DFT results

MgZn3Ge2O8 in R-3m, No. 166 by rigid-ion Morse (force field) => transverse speed of sound in a polycrystal 3.938 km/s, elastic Debye temperature 604.4 K
TaNbW10 in P-1, No. 2 by SevenNet-0 (machine-learned potential) => transverse speed of sound in a polycrystal 1.359 km/s, elastic Debye temperature 181.2 K
CaGa2SiP3N in Cm, No. 8 by DFT-PBEsol => transverse speed of sound in a polycrystal 3.349 km/s, elastic Debye temperature 423.2 K
Cd3ZnS3Te in Pm, No. 6 by DFT (LDA) => transverse speed of sound in a polycrystal 1.945 km/s, elastic Debye temperature 222.8 K
Sc6Cu4AlIn in I4/mmm, No. 139 by PET-OMAD-S (machine-learned potential) => transverse speed of sound in a polycrystal 2.750 km/s, elastic Debye temperature 349.9 K
SnPb3O6 in R3, No. 146 by DFT-PBEsol => transverse speed of sound in a polycrystal 1.397 km/s, elastic Debye temperature 176.8 K
In2AlP2Sb in Cm, No. 8 by DFT-PBEsol => transverse speed of sound in a polycrystal 2.573 km/s, elastic Debye temperature 287.6 K
SrScAl2 in Amm2, No. 38 by hybrid DFT (HSE06) => transverse speed of sound in a polycrystal 3.262 km/s, elastic Debye temperature 364.2 K
K4CdAsP in R3m, No. 160 by PET-OMAD-S (machine-learned potential) => transverse speed of sound in a polycrystal 1.757 km/s, elastic Debye temperature 176.5 K
BaScAgS2Se in Cmcm, No. 63 by DFT-PBEsol => transverse speed of sound in a polycrystal 1.807 km/s, elastic Debye temperature 213.1 K
ZnHgSe2 in Cm, No. 8 by PET-OMat-S+D3(BJ) (machine-learned potential) => transverse speed of sound in a polycrystal 1.625 km/s, elastic Debye temperature 183.8 K
Cu2InAlSeS3 in P1, No. 1 by PET-MAD-S 1.6 (machine-learned potential) => transverse speed of sound in a polycrystal 2.437 km/s, elastic Debye temperature 297.3 K
Ga4AlP5 in I-4m2, No. 119 by DFT-PBEsol => transverse speed of sound in a polycrystal 3.683 km/s, elastic Debye temperature 447.1 K
Cd2GeSiAsP3 in P1 by PET-OMAD-S (machine-learned potential) => transverse speed of sound in a polycrystal 2.704 km/s, elastic Debye temperature 320.1 K
Sc2Se2Te in Immm by DFT (r2SCAN) => transverse speed of sound in a polycrystal 2.581 km/s, elastic Debye temperature 283.3 K
Pt3Se2S6 in P1, No. 1 by DFT-PBEsol => transverse speed of sound in a polycrystal 2.209 km/s, elastic Debye temperature 280.5 K